First-principles data

crystal; case; functional; remark; result
amorphous oxide with a metal composition of In:Ga:Zn = 1:3:2; "Ga atom (bonded to 4 O; 3.38 Å from the defect) at interstitial H (charge +1; as a hydroxyl; nearest metals Ga at 2.4 Å, Zn at 2.5 Å, Ga at 2.9 Å, In at 3.0 Å and In at 3.0 Å)"; r²SCAN; "not checked against measurements; a learned potential made the glass; without the cell's charged background, about 0.2 eV higher per unit of positive charge; with the core hole its sign may differ"; "initial-state Ga 1s core-level binding energy shift relative to the Ga average in the defect-free film 0.38 eV; change in the atom's initial-state Ga 1s binding energy on introducing the defect 0.11 eV"
amorphous Si3N4 with 4.3 NH2 and 4.3 NH per nm²; reaction Mo(C6H6)2 → Mo(C6H6)* + C6H6, 1.16 nm² cell; HSE06-D3(BJ)//r2SCAN+rVV10; "not checked against measurements; a structure isn't fully relaxed; its edge-sharing tetrahedra may be unusually reactive; one patch of a glass that a learned potential made; the slab has a lower form"; "E(adsorbed products) − E(separated reactants) 0.18 eV; overall reaction energy, separated reactants to separated products 0.77 eV"
formation of Mo(NH)Br3* and H* from Mo(NH2)Br3* on the Mo/N-terminated β-Mo2N(001) slab; -; harmonic transition-state theory on r2SCAN+rVV10//rev-vdW-DF2; "the same calculation in rev-vdW-DF2 missed its lab check on barriers; may include the slab's own magnetism"; "log10 of the forward rate constant in s⁻¹ at 200 °C -2.2; log10 of the forward rate constant in s⁻¹ at 300 °C 0.5; log10 of the forward rate constant in s⁻¹ at 400 °C 2.5"
gas-phase dissociative ionization e⁻ + SeH(OEt) → SeH⁺ + OEt + 2 e⁻; -; ωB97M-V//ωB97X-D3(BJ); "not checked against measurements; a structure keeps a stray imaginary mode"; thermodynamic threshold (T = 0 K) 11.84 eV